The initial uptake of tetraisopropoxohafnium after the inhibitor bis(dimethylamino)dimethylsilane (100 Pa; a layer with a one-molecule gap in each cell wherever it stays) on bare W(110) vs. a-SiO2 (4.1 OH/nm²) (p_precursor = 10 Pa) was studied in transition-state theory on rev-vdW-DF2//r2SCAN+rVV10 (no better than guessing on published processes) (remark: this method missed its lab check on sticking probabilities; first steps on ideal surfaces, not a film's selectivity; one patch of a glass that a learned potential made; the slab has a lower form; this approach missed its lab check on selectivity; uptake on SiO2 may be too high; uptake on W(110) may be too high), where its log10 of the uptake rate ratio of W(110) to SiO2 at 150 °C equals 0.2 and its log10 of the uptake rate ratio of W(110) to SiO2 at 250 °C equals 1.4.